## Mo(110) with 0.9 Cl per nm² on its terrace, etch step *MoOCl + *Cl → MoOCl2(g) (the Mo is an adatom, and takes Cl from the terrace), 1.12 nm² cell
RPBE//r2SCAN+rVV10 results
remark: not checked against measurements; the open-shell product is less sure
reaction energy to the separated products: 3.76 eV
product desorption energy, starting from its lowest-energy adsorption mode found: 3.26 eV